DFT results

| formula | case | functional | remark | Gibbs energy of the reactant complex relative to the separated reactants (25 °C) [kJ/mol] | Gibbs energy of the first transition state relative to the separated reactants (Si-F forms, 25 °C) [kJ/mol] | Gibbs energy of the first intermediate relative to the separated reactants (adduct, 25 °C) [kJ/mol] | Gibbs energy of the second intermediate relative to the separated reactants (adduct, 25 °C) [kJ/mol] | Gibbs energy of the third transition state relative to the separated reactants (Si-O breaks, 25 °C) [kJ/mol] | Gibbs energy of the product complex relative to the separated reactants (25 °C) [kJ/mol] |
|---|---|---|---|---|---|---|---|---|---|
| HF2⁻ attack on a Si(OSiH3)(OH)2-OSiH3 cluster representing SiO2 with Si–O bond rupture in aqueous medium | 6 additional explicit water molecules, 1 M etchant, associative mechanism | PBE0-D3(BJ)/SMD//B3LYP-D4 | this method missed its lab check | 11.0 | 45.9 | 38.9 | 42.2 | 43.3 | 13.9 |